Computed values

| Compound | Case | Method | Remark | Result |
|---|---|---|---|---|
| neutral Y atom interacting with a neutral Mo atom in vacuum | lowest electronic state found, the interaction energy over the bare nuclei's repulsion | scalar-relativistic r2SCAN | not checked against measurements | screening function (0.7 Å apart) 0.0239; screening function (0.8 Å apart) 0.0169; screening function (0.9 Å apart) 0.0118; screening function (1 Å apart) 0.00815; screening function (1.1 Å apart) 0.00558; screening function (1.2 Å apart) 0.00381 |
| neutral Be atom interacting with a neutral Tc atom in vacuum | lowest electronic state found, the interaction energy over the bare nuclei's repulsion | scalar-relativistic r2SCAN | not checked against measurements | screening function (0.1 Å apart) 0.470; screening function (0.125 Å apart) 0.404; screening function (0.15 Å apart) 0.351; screening function (0.2 Å apart) 0.274; screening function (0.25 Å apart) 0.222; screening function (0.3 Å apart) 0.181 |
| neutral Br atom interacting with a neutral Y atom in vacuum | lowest electronic state found, the interaction energy over the bare nuclei's repulsion | scalar-relativistic r2SCAN | not checked against measurements | screening function (0.7 Å apart) 0.0238; screening function (0.8 Å apart) 0.0169; screening function (0.9 Å apart) 0.0124; screening function (1 Å apart) 0.00921; screening function (1.1 Å apart) 0.00682; screening function (1.2 Å apart) 0.00503 |
| neutral Hf atom interacting with a neutral Pb atom in vacuum | lowest electronic state found, the interaction energy over the bare nuclei's repulsion | scalar-relativistic r2SCAN | not checked against measurements | screening function (1 Å apart) 0.00396; screening function (1.1 Å apart) 0.00279 |
| neutral P atom interacting with a neutral Ni atom in vacuum | lowest electronic state found, the interaction energy over the bare nuclei's repulsion | scalar-relativistic r2SCAN | not checked against measurements | screening function (1.8 Å apart) -0.000652 |
| neutral Na atom interacting with a neutral Kr atom in vacuum | lowest electronic state found, the interaction energy over the bare nuclei's repulsion | scalar-relativistic r2SCAN | not checked against measurements | screening function (0.2 Å apart) 0.267; screening function (0.25 Å apart) 0.210; screening function (0.3 Å apart) 0.165; screening function (0.35 Å apart) 0.131; screening function (0.4 Å apart) 0.106; screening function (0.45 Å apart) 0.0872 |
| neutral Co atom interacting with a neutral Cd atom in vacuum | lowest electronic state found, the interaction energy over the bare nuclei's repulsion | scalar-relativistic r2SCAN | not checked against measurements | screening function (0.3 Å apart) 0.132; screening function (0.35 Å apart) 0.104; screening function (0.4 Å apart) 0.0825; screening function (0.45 Å apart) 0.0668; screening function (0.5 Å apart) 0.0542; screening function (0.6 Å apart) 0.0342 |
| an isolated pair of neutral Be and I atoms | lowest electronic state found, the interaction energy over the bare nuclei's repulsion | scalar-relativistic r2SCAN | not checked against measurements | screening function (1 Å apart) 0.0166; screening function (1.1 Å apart) 0.0124; screening function (1.2 Å apart) 0.00897; screening function (1.3 Å apart) 0.00617; screening function (1.4 Å apart) 0.00393; screening function (1.5 Å apart) 0.00217 |
| neutral P atom interacting with a neutral Sr atom in vacuum | lowest electronic state found, the interaction energy over the bare nuclei's repulsion | scalar-relativistic r2SCAN | not checked against measurements | screening function (0.2 Å apart) 0.258; screening function (0.25 Å apart) 0.198; screening function (0.3 Å apart) 0.155; screening function (0.35 Å apart) 0.124; screening function (0.4 Å apart) 0.102; screening function (0.45 Å apart) 0.0851 |
| neutral Pd atom interacting with a neutral Xe atom in vacuum | lowest electronic state found, the interaction energy over the bare nuclei's repulsion | scalar-relativistic r2SCAN | not checked against measurements | screening function (0.8 Å apart) 0.0155; screening function (0.9 Å apart) 0.0111; screening function (1 Å apart) 0.00785; screening function (1.1 Å apart) 0.00546; screening function (1.2 Å apart) 0.00378; screening function (1.3 Å apart) 0.00262 |
| neutral Be atom interacting with a neutral La atom in vacuum | lowest electronic state found, the interaction energy over the bare nuclei's repulsion | scalar-relativistic r2SCAN | not checked against measurements; r2SCAN's free La atom has a configuration that isn't the lowest in CCSD(T) | screening function (1.3 Å apart) 0.00603; screening function (1.4 Å apart) 0.00426; screening function (1.5 Å apart) 0.00304; screening function (1.6 Å apart) 0.00221; screening function (1.8 Å apart) 0.00105; screening function (2 Å apart) 0.000225 |
| neutral Cd atom interacting with a neutral Cs atom in vacuum | lowest electronic state found, the interaction energy over the bare nuclei's repulsion | scalar-relativistic r2SCAN | not checked against measurements | screening function (2.4 Å apart) 0.000166; screening function (2.6 Å apart) 0.000106; screening function (2.8 Å apart) 6.88e-05; screening function (3 Å apart) 4.51e-05; screening function (3.25 Å apart) 1.78e-05; screening function (3.5 Å apart) 1.32e-06 |
| neutral V atom interacting with a neutral Rb atom in vacuum | lowest electronic state found, the interaction energy over the bare nuclei's repulsion | scalar-relativistic r2SCAN | not checked against measurements; r2SCAN's free V atom has a configuration that isn't the lowest in CCSD(T) | screening function (2.6 Å apart) -1.6e-05; screening function (2.8 Å apart) -8e-05 |
| neutral Kr atom interacting with a neutral Sb atom in vacuum | lowest electronic state found, the interaction energy over the bare nuclei's repulsion | scalar-relativistic r2SCAN | not checked against measurements | screening function (0.7 Å apart) 0.0246; screening function (0.8 Å apart) 0.0172; screening function (0.9 Å apart) 0.0120; screening function (1 Å apart) 0.00862; screening function (1.1 Å apart) 0.00635; screening function (1.2 Å apart) 0.00475 |
| neutral Ti atom interacting with a neutral Bi atom in vacuum | lowest electronic state found, the interaction energy over the bare nuclei's repulsion | scalar-relativistic r2SCAN | not checked against measurements; r2SCAN's free Ti atom has a configuration that isn't the lowest in CCSD(T); lacks spin-orbit coupling, which matters here | screening function (1.1 Å apart) 0.00564; screening function (1.2 Å apart) 0.00417; screening function (1.3 Å apart) 0.00302; screening function (1.4 Å apart) 0.00218; screening function (1.5 Å apart) 0.00157; screening function (1.6 Å apart) 0.00110 |
| neutral Ar atom interacting with a neutral Bi atom in vacuum | lowest electronic state found, the interaction energy over the bare nuclei's repulsion | scalar-relativistic r2SCAN | not checked against measurements; lacks spin-orbit coupling, which matters here | screening function (1.6 Å apart) 0.00161; screening function (1.8 Å apart) 0.000907; screening function (2 Å apart) 0.000529; screening function (2.2 Å apart) 0.000335; screening function (2.4 Å apart) 0.000244; screening function (2.6 Å apart) 0.000154 |